{"compound": "γ-Nb4N3", "space_group": "I4/mmm", "system": "interstitial C", "method": "r²SCAN", "binding energy of a single interstitial C atom [eV]": 0.48, "volume occupied by a single inserted C atom [Å3]": 3.5, "change in the cell's net magnetic moment due to a single carbon interstitial [Bohr magnetons]": 0.00}
{"compound": "LTO La2NiO4", "system": "C_i", "method": "r²SCAN+U", "binding energy of a single interstitial C atom [eV]": -3.94, "volume occupied by a single inserted C atom [Å3]": 9.8, "change in the cell's net magnetic moment due to a single carbon interstitial [Bohr magnetons]": 0.00}
{"compound": "Cd4ZnO5 (cadmium zinc oxide)", "space_group": "R3m, rhombohedral", "system": "C_i", "method": "r²SCAN", "binding energy of a single interstitial C atom [eV]": -1.53, "volume occupied by a single inserted C atom [Å3]": 10.4, "change in the cell's net magnetic moment due to a single carbon interstitial [Bohr magnetons]": 0.00}
{"compound": "Zr8N7 (zirconium nitride)", "space_group": "C2/m, monoclinic", "system": "C_i", "method": "r²SCAN", "binding energy of a single interstitial C atom [eV]": 1.74, "volume occupied by a single inserted C atom [Å3]": 1.7, "change in the cell's net magnetic moment due to a single carbon interstitial [Bohr magnetons]": 0.00}
{"compound": "Nb5N6 (niobium nitride)", "space_group": "P63/mcm, hexagonal", "system": "C_i", "method": "r²SCAN", "remark": "with one N atom pushed out of its site", "binding energy of a single interstitial C atom [eV]": -3.94, "volume occupied by a single inserted C atom [Å3]": 7.9}
{"compound": "Hf6N5 (hafnium nitride)", "space_group": "C2/m, monoclinic", "system": "C_i", "method": "r²SCAN", "binding energy of a single interstitial C atom [eV]": 2.21, "volume occupied by a single inserted C atom [Å3]": 2.2, "change in the cell's net magnetic moment due to a single carbon interstitial [Bohr magnetons]": 0.00}
{"compound": "Mg17GaAl11 intermetallic", "space_group": "Cm, monoclinic", "system": "C_i", "method": "r²SCAN", "binding energy of a single interstitial C atom [eV]": -1.26, "volume occupied by a single inserted C atom [Å3]": 2.1, "change in the cell's net magnetic moment due to a single carbon interstitial [Bohr magnetons]": 0.00}
{"compound": "CrN2 (chromium dinitride)", "space_group": "P63/mmc, hexagonal", "system": "C_i", "method": "r²SCAN", "remark": "with the framework broken", "binding energy of a single interstitial C atom [eV]": -6.73}
{"compound": "BiIn2Te3 (bismuth indium telluride)", "space_group": "Immm, orthorhombic", "system": "C_i", "method": "r²SCAN+rVV10", "binding energy of a single interstitial C atom [eV]": -3.19, "volume occupied by a single inserted C atom [Å3]": 7.1, "change in the cell's net magnetic moment due to a single carbon interstitial [Bohr magnetons]": 0.00}
{"compound": "GaTi4N3 (gallium titanium nitride)", "space_group": "P63/mmc, hexagonal", "system": "C_i", "method": "r²SCAN", "binding energy of a single interstitial C atom [eV]": -2.22, "volume occupied by a single inserted C atom [Å3]": 5.7, "change in the cell's net magnetic moment due to a single carbon interstitial [Bohr magnetons]": 0.00}
{"compound": "GeNi8Si7", "space_group": "P-1, triclinic", "system": "C_i", "method": "r²SCAN", "binding energy of a single interstitial C atom [eV]": -3.07, "volume occupied by a single inserted C atom [Å3]": 9.3, "change in the cell's net magnetic moment due to a single carbon interstitial [Bohr magnetons]": 0.00}
{"compound": "Zr3InN (zirconium indium nitride)", "space_group": "Cmcm, orthorhombic", "system": "C_i", "method": "r²SCAN", "binding energy of a single interstitial C atom [eV]": -0.38, "volume occupied by a single inserted C atom [Å3]": 6.3, "change in the cell's net magnetic moment due to a single carbon interstitial [Bohr magnetons]": 0.00}
{"compound": "L12 MnNi3", "space_group": "Pm-3m", "system": "interstitial C", "method": "r²SCAN", "binding energy of a single interstitial C atom [eV]": -0.38, "volume occupied by a single inserted C atom [Å3]": 6.4, "change in the cell's net magnetic moment due to a single carbon interstitial [Bohr magnetons]": 0.29}
{"compound": "Nb3AlC (niobium aluminum carbide)", "space_group": "Cmcm, orthorhombic", "system": "C_i", "method": "r²SCAN", "binding energy of a single interstitial C atom [eV]": -0.51, "volume occupied by a single inserted C atom [Å3]": 7.7, "change in the cell's net magnetic moment due to a single carbon interstitial [Bohr magnetons]": 0.00}
{"compound": "Zr6O", "space_group": "P-31m", "system": "interstitial C", "method": "r²SCAN", "binding energy of a single interstitial C atom [eV]": 1.85, "volume occupied by a single inserted C atom [Å3]": 5.8, "change in the cell's net magnetic moment due to a single carbon interstitial [Bohr magnetons]": 0.00}
{"compound": "V8C7 (vanadium carbide)", "space_group": "P4332, cubic", "system": "C_i", "method": "r²SCAN", "binding energy of a single interstitial C atom [eV]": -1.48, "volume occupied by a single inserted C atom [Å3]": -0.3, "change in the cell's net magnetic moment due to a single carbon interstitial [Bohr magnetons]": 0.00}